Computed values

| crystal | space group | case | method | result |
|---|---|---|---|---|
| cobalt dioxide (CoO$_{2}$) | R$\bar{3}$m | 2D sheet, 4L | r2SCAN+D3(BJ) | mean distance to the nearest neighbour 1.852 Å; height between the outermost atoms 15.10 Å; mean spacing of the layers 4.413 Å |
| Ca$_{2}$AsI(11$\bar{2}$0) slab | R$\bar{3}$m | t$_{film}$ = 10.8 Å | HSE06 | mean distance to the nearest neighbour 2.958 Å; distance between the film's outermost nuclei 8.854 Å; shortest distance between two atoms 2.788 Å |